Within HSE06 hybrid DFT, TaMnIrRh in I4̄m2 (remark: doubtful: it relaxed to a cell whose proportions differ from the given one's by over 8%) is found to have a calculated energy band gap of 0.00 eV.
Within DFT (PBEsol), tetragonal silicon(IV) sulfide (at 1.5 GPa) is found to have a calculated energy band gap of 2.60 eV.